First-principles data

When the (010) surface of AgInSn (Amm2) (3.5 Å film) is calculated with GGA-PBEsol, the work function is 4.1 eV. When vanadium on the tin site (next to 6 Se) in a sheet of Sn2Se3S (1 in 12) is calculated with GGA-PBEsol, the work function is 6.1 eV. When the (001) surface of Ta3Ge4Si2 (C222) (20.0 Å film) is calculated with GGA-PBE, the work function is 4.5 eV. We ran GGA-PBEsol on Se_Ti⁰ in a sheet of TiSe2 (36-atom cell) (remark: doubtful) and found that its work function is 5.2 eV. When V2MnFe(110) (P4/mmm) (8.0 Å film) is calculated with r²SCAN (remark: doubtful), the work function is 4.6 eV. When TiZr2N3(10-10) (P-3m1) (5.5 Å film) is calculated with GGA-PBE, the work function is 3.6 eV. When RuCoSi2(110) (P4/mmm) (4.1 Å film) is calculated with GGA-PBE, the work function is 5.0 eV. We ran LDA on WMo2CrN4(11-20) (P-3m1) (5.6 Å film) (remark: doubtful) and found that its work function is 4.6 eV. When NiCuSb2(10-10) (P-3m1) (10.5 Å film) is calculated with AM05, the work function is 4.3 eV. We ran GGA-PBE on PdAuSn8(010) (C222) (11.8 Å film) and found that its work function is 4.0 eV. When the (100) surface of B19 TiPd (Pmma) (11.5 Å film) is calculated with r²SCAN, the work function is 4.2 eV. When Co3B(001) (Pnma) (4.3 Å film) is calculated with r2SCAN+rVV10, the work function is 5.0 eV.